* monoclinic NaK2RbBr4 in P2/m, +1.5% biaxial strain in the (001) plane: DFT-PBEsol ΔE vs. the undeformed cell 1.016 meV atom⁻¹, average of the two in-plane principal stresses (tension taken as positive) 0.312 GPa
* MgAgSeSO6 in Cm: DFT (LDA) (remark: doubtful: it includes the strain energy of another functional's geometry) formation energy -1.40 eV atom⁻¹
* SrAlPdGe2 in I-4m2: DFT-HSE06 electronic DOS in a window of about ±0.2 eV centered on the Fermi energy 0.196 states/eV per atom
* cubic RhPdFeGe in F-43m: LDA (VWN) magnetization M 0.78 μ_B/atom
* orthorhombic ZnHg3SeTe3 in Pmm2: PET-OMAD-S (machine-learned potential) arithmetic mean of the Voigt and Reuss shear moduli 14.13 GPa, Hill-averaged Young's modulus 38.33 GPa, Poisson's ratio (Voigt–Reuss–Hill average) 0.356, v_L (polycrystal) 2.910 km/s, transverse wave speed c_T in a polycrystalline solid 1.376 km/s, Debye temperature derived from elastic moduli 146.1 K
* ZrCoNiSi2 in I-4m2, +2% uniaxial strain along [001]: HISS theoretical band-gap energy 0.00 eV
* tetragonal AlSr3O4F in I4/mcm: DFT-HSE06 theoretical lowest direct bandgap 6.305 eV
* tetragonal NiMnTiHf in P4mm: RPA@r2SCAN formation energy -0.30 eV atom⁻¹
* monoclinic Zr3Ca2O8 in C2/m: DFT-HSE06 (remark: doubtful) directionally averaged hole effective mass (harmonic mean) 1.938 mₑ
* triclinic SiGe5O12 in P1: r2SCAN+D3(BJ)-ATM (remark: doubtful: it includes the strain energy of another functional's geometry) formation energy -1.98 eV atom⁻¹
* orthorhombic BiCoTe in Pmn21: DFT-PBEsol V/N 21.6 Å³/atom
* Ba5SSe4 in Immm, +2.4% uniaxial strain along [010]: DFT-HSE06 theoretical lowest direct bandgap 3.021 eV
* Ca4Cd4SiGe3 in I4mm: DFT-r2SCAN density 5.022 g/cm3, mean NN distance 2.904 Å, lattice parameter a 6.214 Å, unit-cell parameter c 14.66 Å, average bond length from Ge to its 9 closest atoms 3.018 Å, average bond length from Si to its 9 closest atoms 3.007 Å
* hexagonal Al3RhMg2 in P63/mmc: DFT-PBEsol (remark: without LO-TO splitting) highest phonon wavenumber at q = 0 (without LO–TO splitting) 479 cm^-1
* tetragonal IrPdGeSi in P4mm: DFT-PBEsol (ρλ)_ab 11.54 10⁻¹⁶ Ω m², ρ_0 × λ (∥ c) 12.02 10⁻¹⁶ Ω m²
* Ca4Mg2Te5S in C2/m: EV93 (remark: doubtful) average electron effective mass 0.55 mₑ
* monoclinic InBiSb2Se6 in Cm: DFT (LDA) theoretical band-gap energy 0.24 eV
* monoclinic Co3RhRu2Ta2 in C2/m: DFT-HSE06 V/N 13.1 Å³/atom
* tetragonal SnNbY in P4/nmm: DFT-r2SCAN electronic DOS in a window of about ±0.2 eV centered on the Fermi energy 1.026 states/eV per atom, isotropically averaged Drude plasma energy 3.011 eV, in-plane Drude plasma frequency 3.231 eV, Drude plasma energy ħω_p along the c axis 2.513 eV, ρ_0λ averaged over transport directions 16.05 10⁻¹⁶ Ω m², (ρλ)_ab 14.23 10⁻¹⁶ Ω m²
* tetragonal AgEuSF in P4/nmm: DFT-PBEsol magnetization M 1.73 μ_B/atom
* Cd3ZnTe4 in P-4m2: TPSS theoretical band-gap energy 1.03 eV
* trigonal Ga2Ni2MgLa in P-3m1: BLYP electronic DOS in a window of about ±0.2 eV centered on the Fermi energy 0.662 states/eV per atom
* orthorhombic Al2Co3Ge in Cmmm: DFT-PBEsol V/N 11.4 Å³/atom
* rhombohedral Zn2CaTeO6 in R3: r2SCAN+D3(BJ) V/N 11.7 Å³/atom